DFT results

(11-20)-oriented Si3CGe2 surface (P3m1), 7.3 Å film
functional: AM05
work function Φ: 4.51 eV

(10-10)-oriented TiHfN2 surface (P-3m1), 10.5 Å film
functional: DFT-LDA
work function Φ: 4.31 eV

GaInTe2, neutral indium vacancy in a sheet, 36-atom cell
functional: PBE+D4
remark: doubtful
work function Φ: 4.70 eV

TiRu, thin (110)-oriented layer, about 9 Å thick, with Ta for the outermost Ti
functional: DFT (r2SCAN)
work function Φ: 4.76 eV

(010)-oriented TaTiSi4 surface (Amm2), 5.3 Å film
functional: DFT (PBEsol)
work function Φ: 4.68 eV

BiCaS2F, bromine substitutional on sulfur (4-fold site) in a sheet, 25% Br
functional: WC
remark: doubtful
work function Φ: 5.79 eV

(100)-oriented MoTi surface (Cmmm), 11.1 Å film
functional: DFT-LDA
work function Φ: 3.91 eV

(101)-oriented Fe2KAs2 surface (I4/mmm), 7.2 Å film
functional: DFT (PBEsol)
work function Φ: 3.96 eV